Compound  Symmetry  Case  Functional  Remark  Result  measured
Cs2O  R-3m  +1.5% shear strain between [0001] and [1-100]  PBE+D3  doubtful: it relaxed to a cell whose proportions differ from the given one's by over 8%  hole effective mass (harmonic mean over directions) 2.086 m₀; elastic strain energy 0.064 meV per atom; shear stress component 0.044 GPa  -
HgBiO2  No. 12  -  r2SCAN meta-GGA  doubtful  hole effective mass (harmonic mean over directions) 0.701 m₀  -
ZrTiO4  I41/amd  +1% biaxial strain in the (100) plane  DFT-LDA  -  hole effective mass (harmonic mean over directions) 2.886 m₀  -
In3Al4P4As3  R3m  -  DFT (PBE)  -  hole effective mass (harmonic mean over directions) 0.209 m₀  -
CTi2O6  C2  -  DFT (PBEsol)  doubtful  hole effective mass (harmonic mean over directions) 3.371 m₀  -
PdZnP4  No. 7  ε = -3% along [001], all other strain components zero  DFT (PBEsol)  -  hole effective mass (harmonic mean over directions) 0.541 m₀; elastic strain energy 9.016 meV per atom; tension-positive uniaxial stress -5.766 GPa  -
Ga3AlSb4  No. 38  at 1.5 GPa  DFT (PBEsol)  -  hole effective mass (harmonic mean over directions) 0.062 m₀  -
Ga4Se3S  No. 6  -  PBEsol+D3(BJ)  -  hole effective mass (harmonic mean over directions) 0.231 m₀  -
RbAu3S2  No. 12  -0.75% strain applied along the [010] axis  r2SCAN meta-GGA  doubtful  hole effective mass (harmonic mean over directions) 0.412 m₀  -
niobium(V) bromide (NbBr5)  No. 87  -  optB88-vdW  doubtful  hole effective mass (harmonic mean over directions) 1.959 m₀  -
Cs2In2Br3F3  R3m  +3.6% biaxial strain in the (0001) plane  DFT (PBE)  -  hole effective mass (harmonic mean over directions) 1.306 m₀  -
zirconium(IV) bromide (ZrBr4)  No. 13  biaxially strained by -3% in the (001) plane  r2SCAN+D3(BJ)  doubtful  hole effective mass (harmonic mean over directions) 1.301 m₀  -
HfZr2SiO8  No. 82  at 20 GPa  DFT (PBEsol)  -  hole effective mass (harmonic mean over directions) 1.904 m₀  -
WMoS4  -  2D form, isotropic in-plane strain of -1.5%  DFT (PBEsol)  -  hole effective mass (harmonic mean over directions) 0.521 m₀; elastic strain energy 7.872 meV per atom; average in-plane stress (tensile positive) -2.856 N/m  -
Lu2PCl2Br  No. 10  -  PBE+D3(BJ)  doubtful  hole effective mass (harmonic mean over directions) 2.300 m₀  -
Al6AsSb5  No. 8  -  r2SCAN meta-GGA  -  hole effective mass (harmonic mean over directions) 0.220 m₀  -
LaYBr3Cl3  P-6  +1.5% biaxial strain in the (0001) plane  DFT-LDA  doubtful  hole effective mass (harmonic mean over directions) 1.013 m₀  -
w-BN  P63mc  +3% uniaxial strain along [0001], other dimensions held  DFT (PBEsol)  -  hole effective mass (harmonic mean over directions) 0.679 m₀  -
BaSrHfZrO6  No. 47  [001], [010] shear strain component = +0.75%  DFT (PBEsol)  doubtful: the cells may differ in a second way, such as a distortion that only some of them made, so their differences needn't come from the stated change  hole effective mass (harmonic mean over directions) 1.203 m₀; elastic strain energy -2.381 meV per atom; shear stress component 0.225 GPa  -
B3N2P  No. 44  ε = +1.6% along [100], all other strain components zero  r2SCAN meta-GGA  doubtful  hole effective mass (harmonic mean over directions) 0.385 m₀  -
niobia (Nb2O5)  No. 55  ε = +1% along [010], all other strain components zero  WC  -  hole effective mass (harmonic mean over directions) 3.917 m₀  -
lead difluoride (PbF2)  No. 19  [100], [010] shear strain component = +6.75%  DFT (PBEsol)  doubtful  hole effective mass (harmonic mean over directions) 2.928 m₀  -
hexagonal tripotassium antimonide  -  -  r2SCAN meta-GGA  doubtful  hole effective mass (harmonic mean over directions) 1.499 m₀  -
anti-Ruddlesden-Popper Ca4Sb2O  I4/mmm  +1.6% biaxial strain in the (001) plane  PBE+D3  -  hole effective mass (harmonic mean over directions) 0.307 m₀  -
cubic BZO  -  +1.5% strain applied along the [001] axis  mBJ  doubtful  hole effective mass (harmonic mean over directions) 1.504 m₀  -
10H-zinc(II) sulfide  -  at 3 GPa  DFT (PBE)  -  hole effective mass (harmonic mean over directions) 0.406 m₀  ZnS (phase not stated) at ambient pressure: hole mass = 0.58 m_e (300 K, zincblende and wurtzite not distinguished)
germanium(II) oxide (GeO)  -  2D form  GLLB-SC  -  hole effective mass (harmonic mean over directions) 2.466 m₀  -
diphosphorus triselenide (P2Se3)  -  2D form, +2% in-plane uniaxial strain perpendicular to the shortest lattice vector  DFT (PBE)  doubtful: it relaxed to a cell whose proportions differ from the given one's by over 8%  hole effective mass (harmonic mean over directions) 3.003 m₀; elastic strain energy 1.733 meV per atom; uniaxial stress (tension positive) 0.528 N/m  -
CdHgBe2Se4  No. 156  -  DFT (PBE)  -  hole effective mass (harmonic mean over directions) 0.278 m₀  -
LiCuS  No. 194  biaxially strained by +2% in the (0001) plane  LDA (VWN)  -  hole effective mass (harmonic mean over directions) 0.247 m₀  -
W3MoS8  No. 187  -  r2SCAN+D3(BJ)  -  hole effective mass (harmonic mean over directions) 0.687 m₀  -
InSc2AlN4  No. 156  -  optB88-vdW  -  hole effective mass (harmonic mean over directions) 0.811 m₀  -